Calculated properties

Calculations on rutile TiO2 with 1 Mg_Ti and 1 V_O per 8-f.u. cell (most energetically favorable configuration examined, (110) film epitaxially constrained to the RuO2 lattice, symmetry P1) with r2SCAN+rVV10 (remark: not checked against measurements; for one orientation of the dopants) yield a strain energy with respect to the stress-free structure of 59.5 meV per formula unit, an average in-plane normal stress (positive in tension) of 1.0 GPa, an in-plane film strain due to the basal lattice mismatch (positive if tensile) of -2.88 % and an in-plane misfit strain from the c lattice constant (tensile positive) of 4.16 %.
With HSE06 hybrid DFT, we obtain for a Si vacancy with added 2 H near the interface of SiO2 on 4H-SiC(11-20) (2.3 Å from interface 1, 4H-SiC side) (remark: one site in one model) a spin-only total magnetic moment of the supercell, charge state -2 of 0.00 Bohr magnetons.
With r2SCAN meta-GGA, we obtain for an O atom (bonded to 1 In, 1 Ga and 2 Zn; 3.54 Å from the defect) at interstitial H (charge +1; as a hydroxyl; nearest metals In at 2.6 Å, In at 2.6 Å, Ga at 2.8 Å, Zn at 3.1 Å and In at 3.1 Å) in underdense amorphous InGaZnO4 of density 5.53 g/cm³ (remark: such values missed their lab check; a learned potential made the glass; includes a lasting rearrangement of the glass) an oxygen-17 quadrupolar coupling C_Q of 2.78 MHz and an EFG asymmetry parameter η of 0.47.
Calculations on a C atom (bonded to 3 F and C; one of 2 alike) of intact adsorbed hexafluoroacetylacetone (enol) on bare Si0.5Ge0.5(100), with buckled dimers (p(2×2)) (coverage 0.82 per nm²) with r2SCAN ΔSCF on r2SCAN+rVV10 geometries (remark: not checked against measurements; one random arrangement of the alloy) yield an initial-state part of the C 1s shift (relative to C bonded to 3 F and C in gaseous Hhfac, 1.34, 1.34, 1.34 and 1.52 Å from its heavy neighbours) of -0.55 eV.